{"formula": "Sc3Pt2Au", "sg": "#123", "xc": "OFR2", "formation energy from the elements [eV per atom]": -1.11}